1. Hg2SnSiAs4 (space group I-4): HSE06 formation energy per atom -0.06 eV/atom
2. Ag2CuPTe4 (space group I-4): HSEsol formation energy per atom -0.05 eV/atom
3. Nb2O3 (space group C2/c): HSE06 formation energy per atom -2.40 eV/atom
4. MgZn3Se4 (space group P-43m): r2SCAN+rVV10 formation energy per atom -0.97 eV/atom
5. MnFeB2 (space group P21/m): r2SCAN formation energy per atom -0.36 eV/atom
6. Cd2SiO4 (space group R-3): r2SCAN formation energy per atom -2.01 eV/atom
7. CuCd2GaS4 (space group Cm): HSE06 formation energy per atom -0.69 eV/atom
8. AgP2 (space group P21/c): HSE06 formation energy per atom -0.07 eV/atom [experiment: formation enthalpy -11 kcal/mol, or -0.159 eV/atom (298 K)]